Calculated properties

Crystal; Symmetry; System; Method; Remark; Result
NaGaTe₂; I4/mcm; -; r2SCAN, harmonic; -; "minimum optical phonon frequency at q = 0 (r2SCAN, imaginary given as negative) 55 cm-1; r2SCAN frequency of the highest-lying Γ phonon before the LO-TO correction 230 cm-1; DFT (r2SCAN) frequency of the lowest-lying period-doubling lattice mode (imaginary taken as negative) 27 cm-1; phonon ω_min (r2SCAN, negative if imaginary, else 0) 0 cm-1; highest lattice vibrational frequency from the r2SCAN meta-GGA 238 cm-1; phonon DOS centroid (r2SCAN) 109 cm-1"
CdBe₄Te₅; I4̄m2; -; DD-RSH-CAM with spin-orbit coupling; -; calculated energy by which the lowest direct gap exceeds the band gap with the DD-RSH-CAM functional 0.00 eV
InAlO₃; P6₃/mmc; -; an optimally tuned hybrid with spin-orbit coupling; -; calculated band gap 5.27 eV
ZrSn₂ (010); Fddd; -; r2SCAN; -; surface energy σ 1.11 J/m^2
Zn3MoN4; Pmn21; -; derived from HSE06, and from the study of doping limits (r2SCAN, against HSE06's band edges); -; Fermi energy range ΔEF between the two doping limits 2.29 eV
La3Hg; P63/mmc; -; r2SCAN; the magnetic order is undecided; total magnetic moment per atom 0.16 Bohr magnetons per atom
CuCdVO₄ (010); Cmcm; -; PBEsol; -; surface energy σ 0.40 J/m^2
LaAu2Zn4; P42/mnm; -; r2SCAN; -; "calculated density 10.16 g/cm^3; ΔE vs. competing phases 15 meV per atom; cohesive energy 2.84 eV per atom; electronic DOS g(EF) 0.29 per eV per atom"
Ca2GaPN4; Pmn21; (110) surface; r2SCAN; -; surface energy σ 0.63 J/m^2
WMn2Ni9; P4/mmm; -; r2SCAN; -; average formation energy E_f for a vacancy set 1.74 eV
SbAsSe3; Pnma; -; HSE06; -; "calculated minimum direct energy gap 1.03 eV; calculated SOC-corrected band gap 0.92 eV"
Sr₂Fe₂O₇; Fd3̄m; -; r2SCAN; the magnetic order is undecided; total magnetic moment per atom 0.55 Bohr magnetons per atom
Cu₂CdO₄ (101); I4₁/a; -; r2SCAN; may be polar; surface energy σ 1.53 J/m^2
Zr₅N₄; P3̄m1; -; r2SCAN; -; "shear modulus 109 GPa; Young's modulus 281 GPa"
PbSb2O6-type CaSb2O6; P-31m; -; derived from HSE06, and from the study of self-trapping (r2SCAN, with the carrier's self-interaction removed), with any spin-orbit correction; -; calculated band gap (including any spin-orbit correction) minus the self-trapped hole level depth 2.91 eV
Ti₅Cu; Cmmm; -; r2SCAN; -; "calculated density 5.13 g/cm^3; ΔE vs. competing phases 82 meV per atom; cohesive energy 4.53 eV per atom; electronic DOS g(EF) 0.76 per eV per atom"
Cu₂MgSnSe₄; I4̄2m; -; r2SCAN+rVV10; -; mean atomic volume 23.7 Å³/atom
ScHf₂Sb; Cmcm; -; r2SCAN; -; formation enthalpy -0.60 eV per atom
CaScBi (001); I4/mmm; -; r2SCAN+rVV10; -; surface energy σ 0.55 J/m^2
Mg8Cd15GeS24; P1; (-111) surface; r2SCAN; -; surface energy σ 0.44 J/m^2
Na3MoCl6; P-31c; -; r2SCAN+U+rVV10; the magnetic order is undecided; "maximum local magnetic moment 2.17 μB; spontaneous magnetization 0.14 T; min(E_non-FM) − EFM 0.0 meV per magnetic atom"
La2NiGaSi2; Pmm2; -; r2SCAN; -; "calculated density 5.89 g/cm^3; ΔE vs. competing phases 18 meV per atom; cohesive energy 4.93 eV per atom; electronic DOS g(EF) 0.52 per eV per atom"
Ca7Zn24PtO32; P1; (001) surface; r2SCAN; -; surface energy σ 0.86 J/m^2
YNi₂B₂; C2/c; -; r2SCAN; -; "shear modulus 75 GPa; Young's modulus 196 GPa"
ilmenite-type ZnGeO₃; -; neutral vacancy on the O sublattice, O-rich; r2SCAN; -; ΔEf 4.87 eV
TaRhP; Pnma; -; r2SCAN; -; total magnetic moment per atom 0.00 Bohr magnetons per atom
Co₄Ga₃Ge (110); Im3̄m; slab: large; r2SCAN; -; "carbon adsorption energy calculated with the r²SCAN functional 2.582 eV; adsorption energy of CH₃ calculated with the r²SCAN functional 0.80 eV; r²SCAN adsorption energy difference ΔE_C − ΔE_CH₃ 1.78 eV"
Os2Ir; Cmcm; -; r2SCAN; -; "calculated density 22.53 g/cm^3; ΔE vs. competing phases 4 meV per atom; cohesive energy 7.79 eV per atom; electronic DOS g(EF) 0.64 per eV per atom"
Mg2ScSbO6; R3; -; HSE06; -; mean atomic volume 10.9 Å³/atom
LaNiSi3; I4mm; -; r2SCAN; -; total magnetic moment per atom 0.00 Bohr magnetons per atom
Y2AlTe; Cmcm; -; r2SCAN; -; mean atomic volume 27.3 Å³/atom
CaLaAl; P6₃/mmc; -; r2SCAN; -; "shear modulus 29 GPa; Young's modulus 69 GPa"